First-principles data

| crystal | symmetry | theory | remark | result |
|---|---|---|---|---|
| Cu2BiYSr2O7 | Ima2, no. 46 | r2SCAN | - | spacing between the uppermost valence band and the next one of like spin 0.00 eV |
| PdZnInGa | I4mm | r2SCAN | - | ρ × λ (worst axis) 10.5 ×10⁻¹⁶ Ω m² |
| SrAuGa2Ge | Imm2 | r2SCAN | - | volume-normalised absorption cross-section of a small spherical particle in water over 400–700 nm 18 μm²/μm³; volume-normalised absorption cross-section of a small spherical particle in water over 700–1350 nm 4.6 μm²/μm³ |
| FeMnSi | P-62m, no. 189 | r2SCAN | - | CIELAB lightness L* 79; redness (a*) 0.00; yellowness (b*) 2; C* (CIELAB color) 2 |
| Ni2YSrAs2 | P-3m1, no. 164 | r2SCAN | - | number of electrons in occupied 4d states per Y atom 2.1; number of electrons in occupied 3d states per Ni atom 9.0; Ni 3d-band center vs. EF (occupied states) -1.51 eV; number of electrons in occupied 4s states per As atom 1.6; As 4s-band center vs. EF (occupied states) -11.30 eV; number of electrons in occupied 4p states per As atom 4.2 |
| MgY4S2 | Cmcm, no. 63 | r2SCAN+rVV10 | metallic, and in good metals electrons carry most of the heat | bulk/shear modulus ratio 1.88; longitudinal sound velocity vL 5.22 km/s; transverse sound velocity 2.91 km/s; vm 3.24 km/s; TD 329 K; minimum lattice thermal conductivity 0.71 W/m-K |
| Cu2HfScGe2 | P3m1, no. 156 | r2SCAN | metallic, and in good metals electrons carry most of the heat | bulk/shear modulus ratio 1.63; longitudinal sound velocity vL 5.17 km/s; transverse sound velocity 3.01 km/s; vm 3.33 km/s; TD 394 K; minimum lattice thermal conductivity 0.98 W/m-K |
| YScMg4 | F-43m | r2SCAN | - | reflectivity (450 nm) 54 %; reflectivity (550 nm) 49 %; reflectivity (633 nm) 46 %; reflectivity (650 nm) 45 % |
| La2MgPt3P4 | P-4m2 | r2SCAN | - | ρ × λ (worst axis) 44.8 ×10⁻¹⁶ Ω m² |
| Mg4Ag15Al | P4/mmm | r2SCAN | - | EFG tensor eigenvalue Vzz for Al -0.37 ×10²¹ V/m²; EFG asymmetry (Al) 0.00; magnitude of the Al quadrupole coupling constant 1.30 MHz; frequency of the uppermost Al NQR line 0.390 MHz |
| C14H14CuN2O6 | P-1, no. 2 | r2SCAN+rVV10 | - | opposite-spin valence band edge below the VBM 0.38 eV; spin splitting between the conduction band edges 0.94 eV |
| RhSrF5 | C2/c, no. 15 | r2SCAN | - | distance between the nearest rhodium and fluorine atoms 1.96 angstrom; distance between the nearest strontium and fluorine atoms 2.35 angstrom |
| Pd3NiCs2F12 | C2/m, no. 12 | r2SCAN+U | - | average QTAIM atomic volume of Cs 39.2 Å^3; average QTAIM atomic volume of Ni 8.7 Å^3; average QTAIM atomic volume of Pd 13.1 Å^3; average QTAIM atomic volume of F 14.6 Å^3 |
| Nb3Mo | P4/mmm | r2SCAN | - | intraband plasma frequency 8.44 eV; square root of the mean-square Fermi velocity 6.41 ×10⁵ m/s; ρ0λ product 4.92 ×10⁻¹⁶ Ω m²; smallest principal plasma frequency 8.36 eV; largest intraband plasma frequency 8.61 eV; ρλ along the most favorable axis 4.85 ×10⁻¹⁶ Ω m² |
| SrZnAsO5H | P212121, no. 19 | r2SCAN | - | energy offset between the first and second valence bands 0.00 eV |
| SrLi2SiSe4 | I-42m, no. 121 | HSE06 | - | computed smallest direct band-gap energy Eg,dir 2.84 eV; computed SOC-corrected band gap 2.83 eV |
| CoY4Se3 | P2/c, no. 13 | r2SCAN | - | elastic constant C11 132 GPa; elastic constant C12 35.0 GPa; elastic constant C13 47.1 GPa; elastic constant C22 124 GPa; elastic constant C23 44.4 GPa; elastic constant C33 110 GPa |
| C7H6CuN4 | Cmcm | HSE06 | - | maximum absolute site-projected moment within Cu spheres 0.69 μ_B |
| CoNi2PdN | P4/mmm | r2SCAN | - | logarithmic volume derivative of the magnetic moment 0.92; hydrostatic bulk modulus 215 GPa |
| Cr5NiO9 | P-3, no. 147 | r2SCAN+U | - | energy above the ground-state hull 20 meV/atom; theoretical density 5.29 g/cm3 |
| YAu4Ge2 | Cmmm | r2SCAN | - | average QTAIM atomic volume of Y 16.5 Å^3; average QTAIM atomic volume of Au 21.1 Å^3; average QTAIM atomic volume of Ge 16.9 Å^3 |
| CrLi4F7 | F-43m, no. 216 | r2SCAN+U | - | energy above the ground-state hull 36 meV/atom; theoretical density 2.53 g/cm3 |
| Ti5InSb2 | I4/mcm | r2SCAN | - | reflectivity (450 nm) 41 %; reflectivity (550 nm) 45 %; reflectivity (633 nm) 48 %; reflectivity (650 nm) 49 % |
| BiAgS2 | R-3m, no. 166 | r2SCAN shifted to the HSE06 gap + SOC | - | ordinary index no at 589 nm (E ⊥ c) 5.00; c-axis refractive index at 589 nm 5.33 |